Calculated properties

WC predicts that lithium fluoride (LiF) (space group #225) (-0.8% uniaxial strain along [001]) has an effective mass of electrons of 0.89 mₑ.

SevenNet-l3i5 (machine-learned potential) gives AgLaNb2O7 (space group I-4m2) a formation energy of -2.46 eV atom⁻¹.

LDA+U predicts that BaCu3Ru4O12 (space group #204) has a magnetic moment per atom of 0.01 μ_B/atom.

MACE-MPA-0 (machine-learned potential) predicts that Ru6PtNi (space group P-6m2) has a second-order elastic constant C44 of 135.1 GPa, a ν_VRH of 0.288, a polycrystalline longitudinal sound velocity of 6.381 km s⁻¹, an isotropic aggregate VS of 3.484 km s⁻¹ and a θD from elastic constants of 483.7 K.

GGA-PBEsol gives Re3Mn3Pt2 (space group Amm2) a formation energy of -0.18 eV atom⁻¹.

PET-OMAD-S (machine-learned potential) gives a 2D form of NbWMo2S5Se3 (-2% biaxial strain in its plane) a strain energy of 10.91 meV atom⁻¹ and a mean in-plane 2D stress (positive = tensile) of -2.993 N/m.

GGA-PBEsol gives RuIrO4 (space group P21/c) (-3% biaxial strain in the (001) plane) an average DOS within approximately ±0.4 eV of the Fermi level of 0.539 states/eV per atom, a strain energy of 28.96 meV atom⁻¹ and an avg. in-plane stress (+ = tension) of -16.18 GPa.

PET-OMat-S (machine-learned potential) gives chromium(III) telluride (Cr2Te3) (space group #148) (remark: without LO-TO splitting) a highest Γ-point phonon frequency of 221 cm-1.